We ran RPBE//rev-vdW-DF2 on SiI2N(CH3)2 adsorbed on Si-terminated NbSi2(10-12) (remark: the same calculation in rev-vdW-DF2 missed its lab check; some starts fell apart, so it may be short-lived) and found that its formation energy relative to CH4(g), NH3(g), SiH4(g), HI(g) and H2(g) is 0.44 eV.

We ran HISS on a near-interfacial H_i defect in the Al2O3-on-4H-SiC(0001) structure (4.9 Å into the amorphous Al2O3 from interface 1, the Si face, (0001), of 4H-SiC against Al2O3, bonded to 1 O at charge +1, bonded to 2 Al at charge -1, Fermi level at the VBM of 4H-SiC, against H2 molecules) (remark: one site in one model; not checked against measurements) and found that its ΔEf, charge state +1 is -1.34 eV and its ΔEf, charge state 0 is 2.69 eV.

When CH3CCHN(CH3)CH3(ads) on NiAl(110) with Al/Ni termination is calculated with rev-vdW-DF2 (remark: this method missed its lab check), the formation energy w.r.t. CH4(g) + NH3(g) + H2(g) is 4.57 eV.

When interstitial molecular O2 in amorphous gallium zinc oxide (Ga:Zn = 5:1) (EF = E_CBM, with respect to O2(g), site bordering a void, geometry at charge 0: spin-triplet O2, both O atoms without metal bonds) is calculated with DD-PBE0 (remark: a learned potential made the glass; not checked against measurements, and a related check on crystals missed; without dispersion; one site in one model), the ΔEf (charge 0) is 1.03 eV, the ΔEf (charge -1) is -0.57 eV and the ΔEf (charge -2) is -1.68 eV.

When Cl interstitial in amorphous In-Ga-O (In:Ga = 3:1) (at a site where it rests at charge -1 as a chloride ion, with Cl bonded to In at 2.47 Å, In at 2.64 Å, Ga at 2.69 Å, Fermi level at the conduction band minimum, against ½Cl2) is calculated with HISS (remark: a learned potential made the glass; not checked against measurements; one site in one model), the ΔEf (charge -1) is -0.23 eV.

We ran HISS on substitutional Cl at the O site in a-InGaZnO with In:Ga:Zn = 1:4:1 (O site originally coordinated by three Ga at 1.88, 1.89 and 2.00 Å, Fermi level at the CBM, relative to ½Cl2 and ½O2) (remark: a learned potential made the glass; not checked against measurements; one site in one model; may include the glass's own relaxation; includes a lasting rearrangement of the glass) and found that its ΔEf (charge +1) is 3.14 eV.

We ran RPBE//rev-vdW-DF2 on IrCl on O-precovered Ir(111) (9.7 O/nm²) (supercell area of 1.03 nm²) (remark: the same calculation in rev-vdW-DF2 missed its lab check on clean surfaces; the layer rearranges into a higher form than its reference, and a lower one may exist; the search may have missed a lower arrangement of the layer) and found that its formation energy (reference species: Ir(s), HCl(g), H2(g)) is 0.34 eV and its change in E_ads with respect to the pristine surface (positive = less strongly bound) is 0.23 eV.

When O interstitial in amorphous In-Zn-O (In:Zn = 1:3) (at a site where it rests at charge 0 as a peroxide ion, with O bonded to Zn at 2.07 Å, In at 2.28 Å, In at 2.41 Å, and O bonded to Zn at 2.05 Å, Zn at 2.10 Å, In at 2.22 Å, Fermi level at the conduction band minimum, against ½O2) is calculated with HISS (remark: a learned potential made the glass; not checked against measurements, and a related check on crystals missed; one site in one model; includes a lasting rearrangement of the glass), the ΔEf (charge 0) is 0.74 eV.

We ran hybrid DFT (HSE06) on near-interface H interstitial in the m-HfO2(001)/a-SiO2 stack (4.7 Å into the monoclinic HfO2 from interface 1, bonded to 1 O at charge +1, bonded to 3 Hf at charge -1, Fermi level at the VBM of monoclinic HfO2, against H2 molecules) (remark: one site in one model; the H stays a proton, with its electrons on the stack's own atoms; not checked against measurements) and found that its ΔEf, charge state 0 is 2.68 eV.

We ran rev-vdW-DF2 on CH3CH(CH3)O(ads) on TiSi2(021) (C49 structure, Si termination, a < c < b) (remark: this method missed its lab check) and found that its formation energy w.r.t. CH4(g) + H2O(g) + H2(g) is 0.44 eV.

When CH3C(C)(CH3)NH2 adsorbed on the Co(0001) surface is calculated with rev-vdW-DF2 (remark: this method missed its lab check), the formation energy w.r.t. CH4(g) + NH3(g) + H2(g) is 2.68 eV.

We ran DFT (r2SCAN) on F on O's site in amorphous In-Ga-Zn oxide (In:Ga:Zn = 4:1:1) (at an O site originally bonded to In at 2.07 Å, In at 2.10 Å, In at 2.23 Å, Fermi level at the conduction band minimum, against ½F2 and ½O2) (remark: a learned potential made the glass; not checked against measurements; one site in one model) and found that its ΔEf (charge +1) is -1.94 eV.

When Ir(cod) adsorbed on Al/Ir-terminated IrAl(110) (cod: 1,5-cyclooctadiene) is calculated with RPBE//rev-vdW-DF2 (remark: the same calculation in rev-vdW-DF2 missed its lab check), the formation energy (reference species: Ir(s), CH4(g), H2(g)) is 8.92 eV.

When interstitial molecular H2 in amorphous indium zinc oxide (In:Zn = 1:1) (averaged over sites bordering voids, Fermi level at the bottom of the conduction band, H2 gas as reference) is calculated with hybrid DFT (HSE06) (remark: a learned potential made the glass; not checked against measurements), the E_f(intact H2, q = 0) is 0.29 eV.

We ran DFT (r2SCAN) on interstitial H near the interface of nitrided SiO2 on the polar faces of 4H-SiC (1.1 Å into the amorphous SiO2 from interface 1, the Si face, (0001), of 4H-SiC against nitrided SiO2, bonded to 1 C at charge +2, bonded to 1 Si at charge -1, Fermi level at the VBM of 4H-SiC, against H2 molecules) (remark: one site in one model; not checked against measurements) and found that its ΔEf, charge state +1 is -1.92 eV, its ΔEf, charge state 0 is -0.55 eV and its ΔEf, charge state -1 is 1.14 eV.

We ran DD-PBE0 on F on O's site in amorphous In-Ga-Zn oxide (In:Ga:Zn = 5:1:6) (at an O site originally bonded to Zn at 1.97 Å, In at 2.05 Å, In at 2.12 Å, Zn at 2.33 Å, Fermi level at the conduction band minimum, against ½F2 and ½O2) (remark: a learned potential made the glass; not checked against measurements; one site in one model; includes a lasting rearrangement of the glass) and found that its ΔEf (charge -1) is 0.99 eV.